DFT results

hydroxylated α-Al2O3(0001), with 15.3 bridging OH per nm², band of the bend of OH bonded to two Al and Ru (mixed with the bend of OH bonded to two Al; the highest in wavenumber of 3 such; one mode per cell) at the reacting site after the step O-H* + Ru(EtCp)2 → O-Ru(EtCp)* + EtCpH, 1.4 nm² cell by r2SCAN+rVV10 (remark: the product may have lower forms) => proportion of the band due to the named motion 58 %
reaction Hf(N(CH3)2)* → Hf(CH3NCH2)* + H* on Si-terminated HfSi(210) (axes b < c < a) by rev-vdW-DF2 (remark: the barrier may be too low, as DFT didn't follow the whole path) => carbon-hydrogen distance in the activated complex (bond being broken) 1.64 angstrom, ν<sub>imag</sub> of the transition state (magnitude, slab frozen) 575 1/cm, Bader charge on the adsorbate in the transition state (net) 0.45 e, E<sub>ZPE</sub>(TS) − E<sub>ZPE</sub>(IS) -0.15 eV
cubic BAs, Rh<sub>B</sub> by r2SCAN with HSE06 band edges (remark: less sure for a partly filled d or f shell; may be too deep) => transition level ε(0/-1) measured from the VBM 1.52 eV, transition level ε(0/-1) measured down from the CBM 0.30 eV
a-HfO<sub>2</sub> with 6.7 OH per nm², modified by swapping OH for F at 6.7 per nm², recoil ejection of HfF from the surface, single trajectory, E<sub>recoil</sub> = 25.7 eV, HfF with its bridging ligands kicked collectively along the outward normal, 4 Hf–O + 2 Hf–F + 1 F–Hf bonds to the surface, Hf depth 3.49 Å below the top atom, cell area 1.19 nm², 0 K, leaving fragment = kicked atoms + ligands still attached − any lost by r2SCAN molecular dynamics (remark: a learned potential made the glass) => rise of the departing fragment at 237.01 fs 6.53 angstrom, rise of the departing fragment at 269.33 fs 7.03 angstrom, rise of the departing fragment at 302.95 fs 7.52 angstrom
antiparallel SnS<sub>2</sub>-on-ZrS<sub>2</sub> bilayer along the AbC AcB → AbC BaC sliding path, site order bottom to top, uppercase = anion, coherently strained layers by rev-vdW-DF2 (remark: not checked against measurements; this method probably binds layers somewhat too strongly) => interlayer binding energy per unit area for the AbC AcB stacking 18.05 meV Å⁻², sliding energy barrier per unit cell out of AbC AcB stacking 21.95 meV per unit cell, interlayer sliding barrier per area (AbC AcB start) 1.885 meV Å⁻², sliding energy barrier per unit cell out of AbC BaC stacking 7.77 meV per unit cell
α-cristobalite SiO<sub>2</sub>(101) with a single-silanol density of 4.9 nm⁻², reaction O-H* + O-SiH2(NEt2)* → (O)2SiH2* + HNEt2 (later ligand exchange; following O-H* + SiH2(NEt2)2 → O-SiH2(NEt2)* + HNEt2; the grafted Si is bonded to one O of the surface), in-plane supercell area of 1.63 nm² by r2SCAN+rVV10 => final length of the Si-O bond formed in the reaction 1.64 angstrom
amorphous In-Ga-Zn oxide (In:Ga:Zn = 3:1:1), O atom (bonded to 1 In, 1 Ga and 2 Zn; to 1 In, 1 Ga and 1 Zn without the defect; 3.34 Å from the defect) at interstitial H (charge -1; as a hydroxyl; nearest metals Ga at 2.6 Å, Ga at 2.7 Å, In at 2.7 Å, In at 2.8 Å and In at 3.2 Å) by r²SCAN (remark: not checked against measurements; a learned potential made the glass; metals trap two of the electrons, and in HSE06 such forms are almost never as stable as charge +1; without the cell's charged background, about 0.2 eV higher per unit of positive charge; with the core hole its sign may differ) => initial-state oxygen 1s core-electron binding energy minus its mean value in the film without defects 0.22 eV, defect-induced initial-state shift in the O 1s binding energy of the same atom 0.05 eV
bare (10-10) facet of GaN, band of the antisymmetric C-H stretch of CH3 bonded to N (the highest in wavenumber of 3 such; 2 modes per cell) at the reacting site after the step Hf(NMe2)4 → Hf(NMe2)3* + NMe2*, in-plane cell area of 1.0 nm² by r2SCAN+rVV10 (remark: the product may have lower forms) => intensity-weighted mean harmonic frequency 3137 1/cm, anharmonic frequency (Morse estimate) 3004 1/cm, harmonic vibrational frequency upon H-to-D isotopic substitution 2321 1/cm
NbN (P-6m2), vacancy-mediated migration of Cr, replacing niobium, with a niobium-site vacancy as its partner by RPBE on r2SCAN geometries (remark: the same calculation in r2SCAN missed its lab check) => Q at fixed vacancy concentration 2.50 eV
bixbyite In<sub>2</sub>O<sub>3</sub> (Ia-3), Zr<sub>In</sub>–Va<sub>In</sub> pair, charge -1, spin 1/2, on the In site with 6 O at a mean 2.18 Å and the In site with 6 O at a mean 2.19 Å, about C1 symmetry, nucleus: In with 6 O at 2.12 to 2.22 Å, 2.16 Å from the atom with the most spin by r2SCAN on HSE06 geometries (remark: this charge is never the stable one; the isotropic part lacks core polarization) => indium-115 isotropic HFC constant -127 MHz, anisotropic ¹¹⁵In hyperfine interaction constant b (A∥ = a + 2b) -2.20 MHz
polar o-Hf<sub>0.5</sub>Zr<sub>0.5</sub>O<sub>2</sub> with 3.12% of the cations replaced by Sr and 1.56% of the O sites left vacant as compensation, epitaxially strained to the (111) plane of the polar phase at +3% biaxial strain, in its own lowest-energy orientation, single Zr<sub>16</sub>Hf<sub>15</sub>SrO<sub>63</sub> SQS by r2SCAN+rVV10 => mean atomic charge of Sr from Bader analysis 1.60 e, mean atomic charge of Hf from Bader analysis 2.73 e, mean atomic charge of Zr from Bader analysis 2.69 e, mean atomic charge of O from Bader analysis -1.36 e
the reaction Ru(Me-amd)2(CO)2* → Ru(Me-amd)(CO)2* + Me-amd* on Ru(10-15) precovered with 5.9 CO per nm², 1.69 nm² cell, Me-amd: N,N'-dimethylacetamidinate by RPBE//rev-vdW-DF2 (remark: the reactant is unbound in this method, so this means little) => activation energy from the adsorbed reactant 0.06 eV
Al(CH<sub>3</sub>)<sub>3</sub> on Rh(111) with 1.3 hfac nm⁻² preadsorbed, 1.57 nm² cell, hfac: hexafluoroacetylacetonate by RPBE//rev-vdW-DF2 (remark: the same calculation in rev-vdW-DF2 missed its lab check on clean surfaces; an adsorbed state may be short-lived) => adsorption energy ΔE<sub>ads</sub> (exothermic negative) -0.79 eV
(CH<sub>3</sub>)<sub>3</sub>CNH<sub>2</sub>* → (CH<sub>3</sub>)<sub>3</sub>CNH* + H* on EtCp-precovered Mo(110) (2.3 EtCp/nm²), in-plane cell area 1.75 nm² by RPBE//rev-vdW-DF2 (remark: the reactant is unbound in this method, so this means little) => activation energy from the adsorbed reactant 1.13 eV
RuSi (Pm-3m), (110)[001] shear at a constant hydrostatic pressure of 4 GPa, other stress components relaxed, stress and strain relative to the hydrostatic state by r²SCAN => strain enthalpy at 1.4% shear strain 0.6 meV per atom, strain enthalpy at 3.5% shear strain 4.0 meV per atom, strain enthalpy at 7% shear strain 17.3 meV per atom, strain enthalpy at 10.5% shear strain 40.5 meV per atom
WSSe/WSSe bilayer whose lower layer has its Se side up and upper layer its Se side down (S-W-Se then Se-W-S from the bottom), sliding from AbA BcB to AbA CaC, under a normal load of 8 GPa, stacking sequence read from the bottom, uppercase = anion by optB86b-vdW (remark: not checked against measurements; sensitive to the choice of valence shells) => shear domain wall energy γ<sub>DW</sub> from the Frenkel-Kontorova model 1.876 eV/nm, line energy of a tensile domain wall in the Frenkel-Kontorova model 2.953 eV/nm, Frenkel–Kontorova soliton width for a tensile wall 3.37 nm